DFT results

Compound; Symmetry; Method; Modulus of rigidity [GPa]; Elastic modulus (E) [GPa]
CsHg2Pb4; Cmmm; r²SCAN+rVV10; 9; 24
AlInTe₄Zn; I4̄, tetragonal; DFT-r2SCAN; 19; 46
Hg₂MgSe₄Zn; I4̄, tetragonal; r²SCAN+rVV10; 17; 46
Sr4Sn3O10; I4/mmm; DFT-r2SCAN; 87; 218
UMoO5; Pcca; r²SCAN+U; 69; 181
Nb5N6; P63/mcm; DFT-PBEsol; 173; 434
Te₂TlY; R3̄m, rhombohedral; r²SCAN+rVV10; 22; 55
O₅Sr₂Y₂; Cmcm, orthorhombic; DFT-r2SCAN; 54; 140
La₂O₂Pb; I4/mmm, tetragonal; DFT-r2SCAN; 31; 79
As₂Ca₂Cd; Cm, monoclinic; DFT-r2SCAN; 33; 81
AgSn₂Sr₃; Pnma, orthorhombic; DFT-r2SCAN; 12; 31
AlAsO₃; R3̄, rhombohedral; r²SCAN+rVV10; 38; 92
Ag2CdSnTe3S; Cm; r²SCAN+rVV10; 13; 35
Y2SbSe; R-3m; r²SCAN+rVV10; 45; 113
D019 Fe₃Sn; -; DFT-r2SCAN; 51; 134
Ge₂₄Pt₁₁Zn; P2/m, monoclinic; DFT-r2SCAN; 58; 149
ZrNb3Al2C2; P3m1; DFT-r2SCAN; 116; 283
La₃₁Pb; Pm3̄m, cubic; DFT-r2SCAN; 12; 32
ZnMnSnO4; P4122; r²SCAN+U; 62; 165
GdInNi; P6̄2m, hexagonal; DFT-r2SCAN; 38; 99
B₁₆CuO₄₈Sr₇Zr₈; P1, triclinic; DFT-PBEsol; 43; 113
AlGeSr; P6̄m2, hexagonal; r²SCAN+rVV10; 41; 97
Co₃La₂; Cmce, orthorhombic; DFT-r2SCAN; 15; 41
AuScS2; R-3m; DFT-r2SCAN; 19; 51